{"formula": "the gas-phase ion-pair formation e⁻ + PhNO2 → Ph⁺ + NO2⁻ + e⁻", "case": "parent molecule: nitrobenzene", "xc": "PBE0-D3(BJ)//ωB97X-D3(BJ)", "remark": "not checked against measurements", "reaction threshold energy from thermochemistry at 0 K [eV]": 9.26}
{"formula": "RuO(OH)⁺ + OH⁻ channel in the electron-impact ion-pair dissociation of gas-phase RuO(OH)2", "xc": "ωB97M-V//ωB97X-D3(BJ)", "remark": "not checked against measurements; a ground state's spin is unsure", "reaction threshold energy from thermochemistry at 0 K [eV]": 9.95}
{"formula": "the gas-phase dissociative electron attachment e⁻ + PF2Cl → PFCl + F⁻", "xc": "PBE0-D3(BJ)//ωB97X-D3(BJ)", "remark": "not checked against measurements", "reaction threshold energy from thermochemistry at 0 K [eV]": 1.90}
{"formula": "gas-phase ion-pair formation e⁻ + GaMe2(CF3) → GaMe(CF3)⁺ + CH3⁻ + e⁻", "xc": "CCSD(T)//ωB97X-D3(BJ)", "remark": "not checked against measurements", "reaction threshold energy from thermochemistry at 0 K [eV]": 10.31}
{"formula": "dissociative electron attachment to gas-phase TeI3 yielding I⁻ and TeI2", "xc": "PBE0-D3(BJ)//ωB97X-D3(BJ)", "remark": "not checked against measurements", "reaction threshold energy from thermochemistry at 0 K [eV]": -2.15}
{"formula": "reaction GeClBr2(g) + e⁻ → GeClBr⁺(g) + Br⁻(g) + e⁻", "xc": "CCSD(T)//ωB97X-D3(BJ)", "remark": "not checked against measurements", "reaction threshold energy from thermochemistry at 0 K [eV]": 8.00}
{"formula": "dissociative electron ionisation of an isolated SnFCl molecule giving neutral SnCl, F⁺ and 2 outgoing electrons", "xc": "CCSD(T)//ωB97X-D3(BJ)", "remark": "not checked against measurements", "reaction threshold energy from thermochemistry at 0 K [eV]": 22.44}
{"formula": "dissociative ionization of gas-phase NbF5(PH3) by electron impact to give NbF4(PH3)⁺ + F + 2e⁻", "xc": "PBE0-D3(BJ)//ωB97X-D3(BJ)", "remark": "not checked against measurements", "reaction threshold energy from thermochemistry at 0 K [eV]": 12.46}
{"formula": "the gas-phase ion-pair formation e⁻ + HfMe(OMe) → HfMe⁺ + OCH3⁻ + e⁻", "xc": "ωB97M-V//ωB97X-D3(BJ)", "remark": "not checked against measurements; spin-contaminated", "reaction threshold energy from thermochemistry at 0 K [eV]": 10.02}
{"formula": "the gas-phase dissociative electron attachment e⁻ + YCl3(C2H4) → YCl2(C2H4) + Cl⁻", "xc": "ωB97M-V//ωB97X-D3(BJ)", "remark": "not checked against measurements", "reaction threshold energy from thermochemistry at 0 K [eV]": 1.26}
{"formula": "gas-phase ion-pair formation e⁻ + Mo(iPrCp)2 → Mo(iPrCp)⁺ (rearranged) + iPrCp⁻ + e⁻", "xc": "PBE0-D3(BJ)//ωB97X-D3(BJ)", "remark": "not checked against measurements", "reaction threshold energy from thermochemistry at 0 K [eV]": 9.25}
{"formula": "gas-phase dissociative electron attachment e⁻ + SeMeCl → SeCl + CH3⁻", "xc": "ωB97M-V//ωB97X-D3(BJ)", "remark": "not checked against measurements", "reaction threshold energy from thermochemistry at 0 K [eV]": 2.53}
{"formula": "dissociative electron ionisation of an isolated AlH(SH) molecule giving neutral Al(SH), H⁺ and 2 outgoing electrons", "xc": "B2GP-PLYP-D3(BJ)//ωB97X-D3(BJ)", "remark": "not checked against measurements", "reaction threshold energy from thermochemistry at 0 K [eV]": 15.32}
{"formula": "the gas-phase ion-pair formation e⁻ + Te(NHMe)2 → Te(NHMe)⁻ + NHMe⁺ (rearranged) + e⁻", "xc": "PBE0-D3(BJ)//ωB97X-D3(BJ)", "remark": "not checked against measurements", "reaction threshold energy from thermochemistry at 0 K [eV]": 6.54}
{"formula": "electron-impact fragmentation of Ir(CO)(NH3) gas into the anion Ir(CO)⁻ and the cation NH3⁺", "xc": "r2SCAN-D4//ωB97X-D3(BJ)", "remark": "not checked against measurements; includes a large, rough spin-orbit shift", "reaction threshold energy from thermochemistry at 0 K [eV]": 10.46}
{"formula": "gas-phase dissociative ionization e⁻ + RuMe4 → RuMe3⁺ + CH3 + 2 e⁻", "xc": "PBE0-D3(BJ)//ωB97X-D3(BJ)", "remark": "not checked against measurements", "reaction threshold energy from thermochemistry at 0 K [eV]": 9.85}
{"formula": "the gas-phase dissociative electron attachment e⁻ + GeMeI2 → GeI2 + CH3⁻", "xc": "ωB97M-V//ωB97X-D3(BJ)", "remark": "not checked against measurements", "reaction threshold energy from thermochemistry at 0 K [eV]": 1.37}
{"formula": "gas-phase dissociative electron attachment e⁻ + Ru(allyl)Br(CO)2 → RuBr(CO)2⁻ + allyl", "xc": "ωB97M-V//ωB97X-D3(BJ)", "remark": "not checked against measurements", "reaction threshold energy from thermochemistry at 0 K [eV]": -0.24}
{"formula": "electron-induced heterolytic cleavage of an isolated SnH2I molecule into I⁻ and the ion–neutral complex SnH2⁺", "xc": "CCSD(T)//ωB97X-D3(BJ)", "remark": "not checked against measurements", "reaction threshold energy from thermochemistry at 0 K [eV]": 6.44}
{"formula": "gas-phase ion-pair formation e⁻ + Ga(allyl)2 → Ga(allyl)⁺ + allyl⁻ + e⁻", "xc": "PBE0-D3(BJ)//ωB97X-D3(BJ)", "remark": "not checked against measurements", "reaction threshold energy from thermochemistry at 0 K [eV]": 7.42}
{"formula": "dissociative electron ionisation of an isolated PtF4 molecule giving neutral PtF3, F⁺ and 2 outgoing electrons", "xc": "PBE0-D3(BJ)//ωB97X-D3(BJ)", "remark": "not checked against measurements", "reaction threshold energy from thermochemistry at 0 K [eV]": 20.49}
{"formula": "gas-phase dissociative ionization e⁻ + ZnCpMe → ZnMe⁺ + Cp + 2 e⁻", "xc": "PBE0-D3(BJ)//ωB97X-D3(BJ)", "remark": "not checked against measurements", "reaction threshold energy from thermochemistry at 0 K [eV]": 10.28}
{"formula": "dissociative ionization of gas-phase CClBrI by electron impact to give CClBr⁺ + I + 2e⁻", "xc": "r2SCAN-D4//ωB97X-D3(BJ)", "remark": "not checked against measurements", "reaction threshold energy from thermochemistry at 0 K [eV]": 10.56}
{"formula": "ionizing electron collision that splits a free GaCl molecule to give Cl + Ga⁺ + 2e", "xc": "PBE0-D3(BJ)//ωB97X-D3(BJ)", "remark": "not checked against measurements", "reaction threshold energy from thermochemistry at 0 K [eV]": 10.77}
{"formula": "reaction InCl3(CO)(g) + e⁻ → InCl2(CO)⁺(g) + Cl⁻(g) + e⁻", "xc": "B2GP-PLYP-D3(BJ)//ωB97X-D3(BJ)", "remark": "not checked against measurements", "reaction threshold energy from thermochemistry at 0 K [eV]": 7.89}
{"formula": "gas-phase dissociative ionization e⁻ + BMeF2 → BMeF + F⁺ + 2 e⁻", "xc": "ωB97M-V//ωB97X-D3(BJ)", "remark": "not checked against measurements", "reaction threshold energy from thermochemistry at 0 K [eV]": 24.87}
{"formula": "reaction BiOCl(g) + e⁻ → BiCl⁻(g) + O(g)", "xc": "CCSD(T)//ωB97X-D3(BJ)", "remark": "not checked against measurements", "reaction threshold energy from thermochemistry at 0 K [eV]": 1.86}
{"formula": "gas-phase ion-pair formation e⁻ + Ir(hfac)(CO) → Ir(hfac)⁻ + CO⁺ + e⁻", "case": "hfac: hexafluoroacetylacetonato", "xc": "r2SCAN-D4//ωB97X-D3(BJ)", "remark": "not checked against measurements", "reaction threshold energy from thermochemistry at 0 K [eV]": 15.25}
{"formula": "dissociative electron attachment to gas-phase Si2HCl5 yielding H⁻ and Si(SiCl3)Cl2", "case": "parent molecule: pentachlorodisilane", "xc": "r2SCAN-D4//ωB97X-D3(BJ)", "remark": "not checked against measurements", "reaction threshold energy from thermochemistry at 0 K [eV]": 2.85}
{"formula": "dissociative electron capture by AlCl(OH)2 in the gas phase giving AlCl(OH) + OH⁻", "xc": "B2GP-PLYP-D3(BJ)//ωB97X-D3(BJ)", "remark": "not checked against measurements", "reaction threshold energy from thermochemistry at 0 K [eV]": 3.70}
{"formula": "the gas-phase dissociative ionization e⁻ + BiBr → Bi + Br⁺ + 2 e⁻", "xc": "CCSD(T)//ωB97X-D3(BJ)", "remark": "not checked against measurements", "reaction threshold energy from thermochemistry at 0 K [eV]": 14.15}
{"formula": "gas-phase dissociative ionization e⁻ + RhCp(SMe2) → RhCp + Me2S⁺ + 2 e⁻", "xc": "B2GP-PLYP-D3(BJ)//ωB97X-D3(BJ)", "remark": "not checked against measurements; a ground state's spin is unsure", "reaction threshold energy from thermochemistry at 0 K [eV]": 9.96}